MgO (#225), vacancy–Na complex (V_O–Na_Mg), charge -1, atom: Na with 5 O at 2.22 to 2.24 Å, part of the defect | PBEsol ΔSCF on r²SCAN geometries (remark: such values missed their lab check, which had only other elements) | Na 1s BE shift referenced to the sodium-on-magnesium defect with charge -1 -0.14 eV